DFT results

Q: What does DFT-HSE06 give for Zr$_{2}$Pr$_{2}$O$_{5}$S$_{2}$ (space group I4/mmm, #139) (under 5 GPa pressure)?
A: The calculated band gap is 2.9 eV.

Q: What does DD-RSH-CAM+SOC give for AuK$_{2}$Rb$_{3}$Sb$_{2}$ (space group R-3m, #166)?
A: The calculated smallest direct gap is 1.870 eV.

Task: estimate the DFT-r2SCAN result for PbMgP$_{2}$ (space group I-42d, #122) (+0.8% strain applied along the [001] axis).
Answer: calculated smallest direct gap 0.759 eV

Task: estimate the r2SCAN+D3(BJ) result for Re$_{2}$TiS$_{4}$Se$_{2}$ (space group P3m1, #156).
Answer: volume 20 Å³/atom

Task: estimate the DFT-PBEsol result for Ag$_{4}$Nb (space group I4/m, #87).
Answer: volume 17 Å³/atom

Q: What does DFT-r2SCAN give for La$_{2}$Ba$_{2}$O$_{5}$ (space group P2$_{1}$/c, #14) (+0.75% (001) biaxial strain)?
A: The lattice constant a is 7.345 Å, the lattice constant b is 7.210 Å, the lattice constant c is 7.056 Å, the density is 6.383 g/cm³, the mean distance to the nearest neighbour is 2.418 Å and the shortest distance from La to its first shell of neighbours is 2.261 Å.

Task: estimate the DFT-HSE06 result for SrPb5Te6 (space group C2/m).
Answer: calculated band gap 1.5 eV

Task: estimate the DFT-PBEsol result for AlNi$_{4}$Ca$_{4}$ (space group C2/m, #12) (remark: without LO-TO splitting).
Answer: highest zone-center phonon 336 cm-1